When Sr3Sn2GeF18 in Immm is calculated with r2SCAN, the energy of mixing from SrSnF6 and SrGeF6 in the Fm-3m structure is 3.367 meV/atom.